Computed values

- bare Mo(110) surface, surface Mo atom (bonded to 10 Mo, and to O of the adsorbate; level with the adsorbate-free surface's top heavy atom; one of 3 alike) beside intact adsorbed HCOOH, 0.89 nm⁻² coverage: r²SCAN on r²SCAN+rVV10 geometries Bader charge of Mo (ground state) 0.23 e, Bader charge of Mo (with the core hole, counting its charge) -0.20 e